DFT results

| Formula | Symmetry | Theory | v$_{L}$ (polycrystal) [km/s] | Aggregate shear-wave velocity V$_{S}$ [km/s] | Debye temperature Θ$_{D}$ from the average sound velocity [K] | experimental value |
|---|---|---|---|---|---|---|
| Pd | Fm-3m | GFN1-xTB (tight binding) | 3.793 | 0.870 | 117.9 | longitudinal speed of sound = 4540 m/s, or 4.54 km/s (fcc, 293 K), transverse speed of sound = 1900 m/s, or 1.9 km/s (fcc), Debye temperature = 274 K (fcc) |